According to r2SCAN, Ba2 Cd1 F2 Se2 in P-4m2, No. 115 (+3.6% shear strain between [100] and [001]) has a strong optical absorption onset E_onset at 10 μm⁻¹ of 3.486 eV, a reflectivity R(λ = 589 nm) of 16.25 %, an index of refraction at 589 nm of 2.350, an imaginary part of the refractive index at 589 nm of 0.000, an index of refraction at 193 nm of 1.706 and an imaginary part of the refractive index at 193 nm of 1.282.
According to HSE06, Al2 As1 In4 P5 in P3m1, No. 156 (+1.6% biaxial strain in the (0001) plane, other dimensions held) has an effective mass of electrons of 0.11 mₑ.
At the PBEsol level, intermetallic Zr2Ag2Ga3Sn in Fmmm, No. 69 shows a calculated energy band gap of 0.00 eV.
According to HSE06, C40 CrSi2 (+1% uniaxial strain along [0001]) has a calculated smallest valence-to-conduction band gap at the same k-point of 1.494 eV. When unstrained CrSi2 (P6222) is measured, the smallest direct gap is 0.67 eV (optical absorption).
According to LDA, Ge2 Hf3 Ni3 Si1 in P-62m, No. 189 has an average DOS within approximately ±0.2 eV of the Fermi level of 0.502 states/eV per atom.
At the PBEsol+DMFT level, NbGeO4 in Cmmm (+2% biaxial strain in the (001) plane) shows a largest screened d-shell local moment in the paramagnetic phase of 0.173 μB, a largest unscreened (instantaneous) d-shell local moment of 1.430 μB and an effective mass enhancement of 1.158.
According to r2SCAN, intermetallic Co7Sn in Fm-3m, No. 225 has a DOS spin polarization near EF of -45.46 %, a G_Hill of 71.95 GPa, a VRH Young's modulus of 189.7 GPa, a C11 of 213.3 GPa, a C12 of 154.8 GPa and a C44 of 129.3 GPa.
At the r2SCAN level, MnAl2Ge (manganese aluminum germanide) in Cmcm, No. 63 (-3% biaxial strain in the (010) plane) shows an average DOS within approximately ±0.2 eV of the Fermi level of 0.207 states/eV per atom, a DOS spin polarization near EF of 38.28 % and a max. atomic spin moment ms of 1.107 μB.